First-principles data

Q: What does r2SCAN+rVV10//rev-vdW-DF2 give for O2 adsorbed on Mo/Si-terminated tetragonal MoSi2(110) (remark: the same calculation in rev-vdW-DF2 missed its lab check on binding energies; some starts fell apart, so it may be short-lived)?
A: The harmonic free energy of adsorption at 10 Pa and 200 °C is -1.47 eV, the harmonic free energy of adsorption at 10 Pa and 300 °C is -1.22 eV and the harmonic free energy of adsorption at 10 Pa and 400 °C is -0.97 eV.

Q: What does optB88-vdW//rev-vdW-DF2 give for BI3 adsorbed on Mo(111) (remark: the same calculation in rev-vdW-DF2 missed its lab check on binding energies)?
A: The harmonic free energy of adsorption at 10 Pa and 200 °C is -1.28 eV, the harmonic free energy of adsorption at 10 Pa and 300 °C is -1.04 eV and the harmonic free energy of adsorption at 10 Pa and 400 °C is -0.81 eV.